Calculated properties

Task: estimate the HSE06 result for the (110) surface of CuRuNb (#107) (film thickness 11.4 Å).
Answer: density of states within about 0.2 eV of the Fermi energy 0.425 states/eV per atom

Task: estimate the PBEsol result for the (100) surface of IrRh2Zn (I4/mmm) (7.6 Å film).
Answer: density of states within about 0.2 eV of the Fermi energy 1.127 states/eV per atom

Q: What does HSE03 give for the (11-20) surface of hcp Au (film thickness 4.3 Å) (remark: doubtful)?
A: The density of states within about 0.2 eV of the Fermi energy is 0.284 states/eV per atom.

Task: estimate the BEEF-vdW result for the (010) surface of Y6PSe3S2 (C2/m) (17.7 Å film).
Answer: density of states within about 0.2 eV of the Fermi energy 0.496 states/eV per atom

Q: What does r2SCAN give for GaPtCoMn (#216)?
A: The density of states within about 0.2 eV of the Fermi energy is 0.237 states/eV per atom, the Fermi velocity averaged over the Fermi surface is 7.709 10⁵ m/s, the spin polarisation in the vicinity of the Fermi level is 52.20 % and the largest local magnetic moment (spin contribution) is 3.612 μB.

Q: What does SOGGA give for the (110) surface of Ag5Cu (P4/mmm) (8.1 Å film) (remark: doubtful)?
A: The density of states within about 0.2 eV of the Fermi energy is 0.302 states/eV per atom.

Q: What does HSE06 give for the (110) surface of Mg3Ir2Ag (P4/mmm) (11.2 Å film) (remark: doubtful)?
A: The density of states within about 0.2 eV of the Fermi energy is 0.267 states/eV per atom.

Q: What does HSE06 give for the (010) surface of Ru2LaB2 (#70) (film thickness 9.1 Å)?
A: The density of states within about 0.2 eV of the Fermi energy is 0.370 states/eV per atom.

Task: estimate the LDA result for the (101) surface of Al3Ni2Ru (#123) (film thickness 11.2 Å).
Answer: density of states within about 0.2 eV of the Fermi energy 0.567 states/eV per atom

Task: estimate the HSE06 result for a (100)-oriented film of Pt2CoZr (~8 Å slab cut parallel to {110} of the tetragonal parent structure, with Ni occupying the outermost Co sites).
Answer: density of states within about 0.2 eV of the Fermi energy 0.379 states/eV per atom, spin polarisation in the vicinity of the Fermi level -34.46 % and largest local magnetic moment (spin contribution) 2.106 μB

Q: What does r2SCAN give for the (100) surface of NiRh4Ir4 (#139) (film thickness 8.0 Å)?
A: The density of states within about 0.2 eV of the Fermi energy is 1.421 states/eV per atom.

Task: estimate the HSE06 result for the (100) surface of TaNi4Ga (C2/m) (6.4 Å film).
Answer: density of states within about 0.2 eV of the Fermi energy 0.385 states/eV per atom

Task: estimate the r2SCAN result for the (110) surface of Al2Au2U (#67) (film thickness 4.3 Å) (remark: not the ground state; doubtful: this method may have relaxed the cell to another structure than the given one).
Answer: density of states within about 0.2 eV of the Fermi energy 0.691 states/eV per atom, spin polarisation in the vicinity of the Fermi level 23.65 % and largest local magnetic moment (spin contribution) 2.796 μB

Q: What does r2SCAN give for Zn2Hf3 (#123)?
A: The density of states within about 0.2 eV of the Fermi energy is 0.545 states/eV per atom.

Task: estimate the HISS result for Sn2Au (#15).
Answer: density of states within about 0.2 eV of the Fermi energy 0.355 states/eV per atom

Q: What does r2SCAN+SOC give for the (010) surface of Pt2B (Fddd) (8.6 Å film) (remark: doubtful)?
A: The density of states within about 0.2 eV of the Fermi energy is 0.333 states/eV per atom.

Q: What does mBEEF give for the (001) surface of Ti2MoGe2Si4 (C222) (19.6 Å film)?
A: The density of states within about 0.2 eV of the Fermi energy is 0.528 states/eV per atom.

Q: What does r2SCAN+rVV10 give for the (100) surface of Al3Zr2 (#43) (film thickness 11.9 Å)?
A: The density of states within about 0.2 eV of the Fermi energy is 0.601 states/eV per atom.

Task: estimate the r2SCAN result for the (100) surface of ZnPdPtSc (#119) (film thickness 8.2 Å).
Answer: density of states within about 0.2 eV of the Fermi energy 0.526 states/eV per atom

Q: What does r2SCAN give for Pd4RhTi5 (#123)?
A: The density of states within about 0.2 eV of the Fermi energy is 1.198 states/eV per atom.

Task: estimate the PBEsol+SOC result for the (100) surface of Sn2Cu2Pr (#129) (film thickness 6.6 Å).
Answer: density of states within about 0.2 eV of the Fermi energy 1.790 states/eV per atom, largest local magnetic moment (spin contribution) 2.100 μB and largest magnitude of the atomic orbital moment μL 1.592 μB

Task: estimate the PBEsol result for the (10-10) surface of Co2Fe (#164) (film thickness 10.2 Å).
Answer: density of states within about 0.2 eV of the Fermi energy 1.027 states/eV per atom, spin polarisation in the vicinity of the Fermi level -70.93 % and largest local magnetic moment (spin contribution) 2.884 μB

Q: What does r2SCAN give for a (001)-oriented film of In4RuLa (thickness ≈ 15 Å, indices referred to the ordered cell, Sn substituted for the outermost In)?
A: The density of states within about 0.2 eV of the Fermi energy is 0.389 states/eV per atom.

Task: estimate the r2SCAN result for a (001) film of CaIrO3 (about 10 Å thick).
Answer: density of states within about 0.2 eV of the Fermi energy 0.670 states/eV per atom